BaRaSe₂ [No. 166]
functional: HISS
remark: without LO-TO splitting
highest-frequency Γ mode without LO–TO splitting: 137 cm^-1